Formula; Symmetry; Method; Magnetic moment [μB/atom]; measured
BaRh3Pb2; P6mm; r²SCAN; 0.00; -
TlGdSe2; R-3m; r²SCAN; 0.00; -
Heusler Cu2MnSn; -; r²SCAN; 1.03; saturation moment per atom 1.03 μB (L21, spontaneous magnetisation at 4.2 or 5 K)
Li4Ni5Al11; I4/m; PBE; 0.00; -
LaCuSb2; P4/nmm; r2SCAN+rVV10; 0.00; -
Fe2Co4GaAs; P4/mmm; r²SCAN; 1.50; -
CeNb5Ru4; P4/m; r²SCAN; 0.00; -
ScAlGe; Cmcm; PBE; 0.00; -
Y2HfO5; C2/m; HSE06; 0.00; -
AgCd2Xe2I5; Cm; r2SCAN+D4; 0.00; -
ZrFe4Co6Cu; P4/mmm; PBE; 1.58; -
Rb2KYF6; Fm-3m; HSE06; 0.00; -